DFT results

Q: What does MACE-MPA-0 (machine-learned potential) give for the neutral Zn_i defect in tetragonal ordered Zn2Ge0.5Si0.5O4 (I-4) (28-atom supercell, referenced to the pure elements)?
A: The ΔEf is 3.27 eV.

Q: What does PBE+D3 give for the neutral V_S defect (site 3 of 3) in monoclinic ordered InSe0.625S0.375 (Pm) (32-atom supercell, referenced to the pure elements) (remark: doubtful: it includes the strain energy of another functional's geometry)?
A: The ΔEf is 2.47 eV.